| crystal | symmetry | theory | electron-phonon resistivity at 300 K [uOhm cm] |
|---|---|---|---|
| YTiPt | P4/nmm | DFT (PBEsol) | 42.4 |